DFT results

Formula, Symmetry, Theory, Remark, Energy of mixing from NiCu2 and NiAg2 in the I4/mmm structure [meV/atom]
Ni₂Cu₃Ag intermetallic, "Amm2, orthorhombic", r²SCAN+rVV10, doubtful: it includes the strain energy of another functional's geometry, 47.95